Simulation summary

According to r2SCAN+rVV10, the band of the O-H stretch of hydrogen-bonded OH bonded to Si (one mode per cell) at the reacting site after the step O-H* + InMe3 → O-InMe2* + CH4 on hydroxylated α-cristobalite SiO2(101) (single silanols, 4.9 OH/nm²) (A_cell = 1.6 nm²) (remark: such values missed their lab check in r2SCAN+rVV10; the product may have lower forms; rough for a hydrogen-bonded group) has a ν_anh (Morse estimate) of 3290 1/cm. At the r2SCAN+rVV10 level, the band of the symmetric N-H stretch of weakly hydrogen-bonded NH2 bonded to Si (7 modes per cell) at the reacting site before the step N-H* + MoCl5 → N-MoCl4* + HCl on β-Si3N4(0001) with 6.0 NH2/nm² and 6.0 NH/nm² (A_cell = 1.5 nm²) (remark: such values missed their lab check in r2SCAN+rVV10; rough for a hydrogen-bonded group) shows a ν_anh (Morse estimate) of 3340 1/cm.